crystal & case & theory & remark & isotropic ⁹¹Zr hyperfine coupling a [MHz] \\
\hline
monoclinic zirconium dioxide & gallium substitutional on zirconium complexed with a tantalum substitutional on zirconium, charge +1, spin 1/2, about C1 symmetry, nucleus: Zr with 7 O at 2.04 to 2.30 Å, 2.3 Å from the atom with the most spin & PBEsol on HSE06 geometries & a lower, rearranged state exists; the isotropic part is numerically unsure by about 3 MHz; the isotropic part lacks core polarization & 6.73 \\